First-principles data

formula; system; theory; remark; result
the aqueous cleavage of the Si-O bond of Si(OH)3-OH by acetic acid; 3 further explicit waters, etchant at 1 mol/L, associative path; ωB97M-V/SMD//B3LYP-D4; this method missed its lab check; electronic energy of the adduct intermediate relative to the separated reactants -13.2 kJ/mol
H3PO4-induced splitting of Hf(OH)3-OHf(OH)3 (HfO2 model cluster) at its Hf–O bond under aqueous conditions; 1 M etchant, 3 more waters treated explicitly, bond from the metal to the incoming group forms first; ωB97M-V/SMD//B3LYP-D4; "this method missed its lab check; includes the metal's uptake of water; the metal may hold too few waters; forms with a further bridge, which can be much lower, were left out"; "electronic energy of the uncleaved intermediate with a new non-water group attached to the metal, relative to the sum of the isolated reactant energies -244.4 kJ/mol; second-step (Hf–O bond scission) transition-state electronic energy relative to the reactants at infinite separation -183.5 kJ/mol; product complex (PC) electronic energy relative to infinitely separated reactants -194.7 kJ/mol"